Computed values

We ran AM05 on Al4NAs3 (C2, No. 5) and found that its D(E) averaged from about 0.4 eV below to about 0.4 eV above EF is 0.147 states/eV per atom.
When a neutral Sc vacancy in ScAu4 (C2/m) (30-atom cell) is calculated with HISS (remark: doubtful: the average over energy may be far from the value at the Fermi level itself, and can even change the other way), the D(E) averaged from about 0.4 eV below to about 0.4 eV above EF is 0.272 states/eV per atom.
We ran optB86b-vdW on S substituting for Se in Ni3In2Se2 (R-3m) (1 in 8) and found that its D(E) averaged from about 0.4 eV below to about 0.4 eV above EF is 0.513 states/eV per atom.
We ran LDA on a neutral missing lanthanum atom (next to 4 Br and 2 Cl) in ordered La2Br2.5Cl0.5 (C2/m, No. 12) (30 atoms per supercell) and found that its D(E) averaged from about 0.4 eV below to about 0.4 eV above EF is 0.393 states/eV per atom.